DFT results

DFT-r2SCAN gives gamma-MgH2 a hole conductivity effective mass (directional harmonic mean) of 1.166 m0.